DFT results

| Compound | Space group | Case | Method | Result |
|---|---|---|---|---|
| Cu3ScO6 | Cmmm | - | r²SCAN+U | bulk modulus 191 GPa |
| HfTaIr₆ | Fm3̄m | - | derived from ABINIT (r²SCAN) and from the RPA on formation and cohesion (on r²SCAN's orbitals) | disagreement between the RPA's formation energy and the functional's 0.03 eV per atom |
| Pd₃InSi₄ | Pm | - | r2SCAN | net magnetic moment 0.00 μB/atom |
| YNiZn4 | P-6m2 | - | r2SCAN | shear modulus 43 GPa; Young's modulus 114 GPa |
| GdIn₃O₆ | P2/c | - | r2SCAN | formation energy -2.29 eV/atom |
| K₃OsNb₂O₉ | P3̄m1 | - | r2SCAN | theoretical band gap 0.30 eV |
| AuInHfO₅ | P2₁2₁2₁ | - | r2SCAN | volume 13.7 Å³/atom |
| PtSnO₄ | Pmma | non-spin-polarized | r²SCAN+rVV10 | volume 11.4 Å³/atom |
| Re2BrCl7 | P21/c | - | r²SCAN+rVV10 | formation energy -0.82 eV/atom |
| RuB₄ | P4₂/nmc | (210) face | r2SCAN | surface energy 2.13 J/m2 |
| LuCuO₃ | Pnma | - | r²SCAN+U | formation energy -2.26 eV/atom |
| CsRbAg₂(NO₃)₂F₂ | P6̄m2 | (112̄1) face | r2SCAN | surface energy 0.21 J/m2 |
| SrYO₂ | Pca2₁ | - | r2SCAN | volume 21.1 Å³/atom |
| Th₂Fe₂In | P6̄m2 | - | r2SCAN | formation energy 0.01 eV/atom |
| cubic BaMoO₃ | - | (110) face | r2SCAN | work function 3.72 eV |
| Ni₆CoMn₈O₂₃F | P1 | - | HSE06 | largest atomic moment 3.01 μB; magnetisation 0.25 T; lead of parallel spins over the best other order -73 meV per magnetic atom |